WC run on AsB4N2P (No. 156) (remark: doubtful: it includes the strain energy of another functional's geometry) finished: formation energy = -0.1 eV per atom
WC run on AlCNb2 (No. 160) (remark: doubtful: it includes the strain energy of another functional's geometry) finished: formation energy = -0.6 eV per atom